When the etch step (*Ge)SiBr3 + HF(g) → *GeH + SiBr3F(g) (HF breaking the last Si-Ge back bond) on hydrogen-terminated germanium (111) with one Ge-H bond per top-layer atom (1.25 nm² cell) is calculated with r2SCAN+rVV10, the length of the new Ge-H bond in the product is 1.54 Å.